LAK on r2SCAN geometries run on low-density a-InGaZnO4 model with ρ = 5.24 g·cm⁻³, Zn atom (neighbours O at 1.86, 1.96 and 1.98 Å; nearest metal Zn at 2.87 Å; 2.13 Å from the defect) at an O vacancy (charge +1; the missing O was bonded to 1 In, 1 Ga and 1 Zn; nearest metals In at 1.8 Å, Zn at 2.1 Å, Ga at 2.8 Å, In at 3.0 Å and Ga at 3.3 Å) (remark: not checked against measurements; a learned potential made the glass; the isotropic part lacks core polarization; this form is never the stable one in HSE06) finished: isotropic part of the ⁶⁷Zn hyperfine interaction = -0.3 MHz, ⁶⁷Zn hyperfine tensor eigenvalue closest to zero = -1.1 MHz, ⁶⁷Zn hyperfine principal value (intermediate in magnitude) = -3.2 MHz, principal ⁶⁷Zn hyperfine coupling constant of largest magnitude = 3.4 MHz